Calculated properties

HSE06 on r2SCAN+rVV10 geometries predicts that a freestanding (110)-oriented tetragonal ZrO2 (P42/nmc) thin film with a thickness of 6 cation layers (indexing cell 3.6 Å × 3.6 Å × 5.2 Å, H2O uptake of 3 per 26 Å² per side) (remark: the same calculation in r2SCAN+rVV10 missed its lab check; the bare film is only metastable) has an energy change from the bare film (per H2O taken up, negative if favorable) of -1.188 eV.
r2SCAN meta-GGA gives gallium diffusing by the vacancy mechanism in AlSc (space group Pm-3m) (Al-site species + V_Al pair, chemical-potential range cut off by elemental precipitation or spontaneous vacancies, stability against other compounds not imposed) (remark: this method missed its lab check; the whole cell distorts, so it may depend on the cell's size; an upper bound; diffusion in real samples may be far faster) an activation energy of diffusion with equilibrium vacancies (Sc-rich) of 3.11 eV and an activation energy of diffusion with equilibrium vacancies (Al-rich) of 4.10 eV.
PBE0-D3(BJ)//ωB97X-D3(BJ) gives the insertion channel of the gas-phase SiHCl + RhCl(CO)2 reaction leading to Rh(SiHCl2)(CO)2 (remark: the same calculation in ωB97M-V missed its lab check on transition metals' reaction enthalpies; an atom bridges the metal and another atom in the product) a reaction enthalpy at 298 K of -280.4 kJ/mol.
LAK on r2SCAN geometries predicts that the 24 Ga atoms in amorphous In-Ga oxide (In:Ga = 2:1) (defect-free, quenched sample 4) (remark: such values missed their lab check; a learned potential made the glass) has a mean size of the quadrupole coupling C_Q of ⁷¹Ga (over all) of 18.4 MHz, a mean size of the quadrupole coupling C_Q of ⁷¹Ga (over the 7 bonded to 4 O) of 19.7 MHz and a mean size of the quadrupole coupling C_Q of ⁷¹Ga (over the 16 bonded to 5 O) of 18.1 MHz.